DFT results

With transition-state theory on optB88-vdW//r2SCAN+rVV10 (no better than guessing on published processes), we obtain for the initial uptake of (cyclopentadienyl)tris(dimethylamido)hafnium with no inhibitor on bare Cu(111) versus β-Si3N4(0001) with 6.0 Cl and 6.0 NH per nm² (precursor at 10 Pa) (remark: r2SCAN+rVV10 missed its lab check on sticking probabilities; first steps on ideal surfaces, not a film's selectivity; the limits are for a further step that takes 1 s or no time; this approach missed its lab check on selectivity; uptake on Cu(111) may be too high; uptake on chlorinated Si3N4 may be too high) a lower limit of log10 of the uptake rate on Cu(111) over that on chlorinated Si3N4 (150 °C) of 34.7, a lower limit of log10 of the uptake rate on Cu(111) over that on chlorinated Si3N4 (250 °C) of 29.4, a lower limit of log10 of the uptake rate on Cu(111) over that on chlorinated Si3N4 (350 °C) of 25.3, a upper limit of log10 of the uptake rate on Cu(111) over that on chlorinated Si3N4 (150 °C) of 41.9, a upper limit of log10 of the uptake rate on Cu(111) over that on chlorinated Si3N4 (250 °C) of 35.2 and a upper limit of log10 of the uptake rate on Cu(111) over that on chlorinated Si3N4 (350 °C) of 30.2.